Simulation summary

When the (11-20) surface of Ir2BiO6 (space group P-31m) (10.6 Å film) is calculated with HISS (remark: not the ground state), the magnetic moment per atom is 0.33 μB/atom.
When a (001) slab of NaCl-type neptunium arsenide (11.4-Å-thick slab) is calculated with optPBE-vdW, the magnetic moment per atom is 1.95 μB/atom.
We ran DFT (r2SCAN) on the (001) surface of Co8Al (space group I4/mmm) (3.5 Å film) and found that its magnetic moment per atom is 1.67 μB/atom.
When a (100) slab of tetragonal gadolinium cuprate (space group No. 139) (5.8-Å-thick slab) is calculated with DFT (r2SCAN), the magnetic moment per atom is 2.00 μB/atom.